First-principles data

Te-site-doped ZnTe (F-43m) with 2.8×10²⁰ As atoms per cm³ (1.56% of that sublattice) (periodic dopant array, charge state q = 0, cell fixed to the undoped r2SCAN+rVV10 lattice, no SOC) was studied in TASK on r2SCAN geometries (remark: not checked against measurements), where its free holes per dopant equals 1.

Within r2SCAN+rVV10//rev-vdW-DF2, Ta(CH3O)4(NH)* → Ta(CH3O)4* + NH* on the N-terminated ε-TaN(10-11) surface (remark: this method puts whole depositions too far uphill) is found to have a reaction energy at infinite separation of the adsorbed species of -0.96 eV.

P at the Σ11 (332)[1-10] symmetric tilt grain boundary in fcc Cu (0.83 solute atoms per nm²) was studied in RPBE (remark: the same calculation in r2SCAN missed its lab check), where its impurity segregation energy at its preferred segregation site, relative to its preferred site in bulk copper (negative if bound) equals -0.51 eV.

Within PBEsol ΔSCF on r2SCAN+rVV10 geometries, a surface Ti atom (bonded to 5 O, and to S of the adsorbate; 1.6 Å below the adsorbate-free surface's top heavy atom) beside intact adsorbed MeSH on TiO2(001) (anatase, hydroxylated, terminal OH at 4.7 nm⁻²) (surface coverage 0.78 nm⁻²) (remark: its lab check passed, but had no case like this; the real surface's full reconstruction is left out; less sure for a transition metal in a compound) is found to have a ΔBE(Ti 2p3/2) vs. the substrate peak of -0.16 eV.

gaseous MgCpPh (name: (cyclopentadienyl)(phenyl)magnesium) was studied in ωB97X-D3(BJ), where its shortest centre–ligand Mg–C bond distance equals 2.074 Å, its center-to-ligand d_max(Mg–C) equals 2.314 Å and its θ(C-Mg-Cp) equals 180 deg.

Within binary-encounter-Bethe (BEB) theory on G0W0 levels//ωB97X-D3(BJ), gaseous Sn(hmds) (name: (bis(trimethylsilyl)amido)tin) (remark: this method missed its lab check) is found to have a total electron ionization (EI) cross-section maximum of 33.7 Å².

Within HSE06, a fluorine–zirconium defect pair (F_O–Zr_Si) in α-quartz silica (charge 0, spin 1/2, about C1 symmetry, nucleus: Zr with 3 O at 1.92 to 1.95 Å and 1 F at 2.24 Å, part of the defect and with the most spin) (remark: not checked against measurements; this charge is never the stable one; the sign means little, as η is near 1) is found to have a C_Q(⁹¹Zr) of -41.3 MHz and an asymmetry parameter of the electric-field-gradient (EFG) tensor of 0.95.

An O atom (bonded to 1 In and 3 Zn at 1.95 to 2.20 Å) in amorphous In-Ga-Zn oxide (In:Ga:Zn = 2:1:2) (defect-free, quenched sample 7) was studied in r2SCAN with semicore states (remark: such values missed their lab check; a learned potential made the glass; the sign means little, as η is near 1), where its ¹⁷O NMR quadrupolar coupling parameter C_Q equals -2.55 MHz.

A chlorine–niobium defect pair (Cl_O–Nb_Zr) in baddeleyite (zirconia) (charge 0, spin 1, on the O site with 3 Zr at a mean 2.09 Å, about C1 symmetry, nucleus: O with 3 Zr at 2.14 to 2.22 Å and 1 Nb at 2.18 Å, 2.18 Å from the atom with the most spin) was studied in PBEsol on HSE06 geometries, where its a_iso(¹⁷O) equals 0.50 MHz, its electron–nuclear dipolar coupling constant T for ¹⁷O (A∥ = A_iso + 2T) equals 2.20 MHz, its ¹⁷O quadrupolar coupling constant C_Q equals 0.68 MHz and its atomic spin population (Voronoi partitioning) equals 0.069 electrons.

A Zn atom (with a share of the trapped electrons; neighbours O at 1.98 and 1.99 Å; nearest metal In at 2.55 Å; 5.41 Å from the defect) at interstitial H (charge -1; as a hydroxyl; nearest metals Ga at 2.5 Å, In at 2.7 Å, Ga at 2.7 Å, In at 2.9 Å and Ga at 3.1 Å) in amorphous In-Ga-Zn oxide (In:Ga:Zn = 3:1:1) was studied in LAK ΔSCF on r2SCAN geometries (remark: not checked against measurements; a learned potential made the glass; it may ionize in a larger cell; metals trap two of the electrons, and in HSE06 such forms are almost never as stable as charge +1; includes a lasting rearrangement of the glass; without the cell's charged background, about 0.2 eV higher per unit of positive charge), where its Zn 2p XPS binding energy shift vs. the mean over Zn atoms in the defect-free film equals 0.24 eV.

La-doped antipolar orthorhombic Pbca HfO2 with 6.25% La on the cation sites and 1.56% charge-compensating O vacancies on the O sites (epitaxially strained to the (111) plane of the polar phase at +3% biaxial strain, in its own lowest-energy orientation, single Hf30La2O63 SQS) was studied in r2SCAN (remark: not checked against measurements), where its theoretical energy band gap (counting any defect levels) equals 4.6 eV.

The reaction OH* + AcOH → OAc* + H2O (surface group's replacement) on hydroxyl-covered (0001) face of hexagonal La2O3 with an areal density of 10.0 OH nm⁻² (lateral cell area of 1.20 nm²) was studied in HSE06-D3(BJ)//r2SCAN+rVV10 (remark: not checked against measurements; the product isn't quite the equation's), where its E(separated products) − E(separated reactants) equals -0.88 eV, its reaction energy excluding product desorption (separated reactants to adsorbed products) equals -1.29 eV and its desorption energy of the gas-phase product equals 0.42 eV.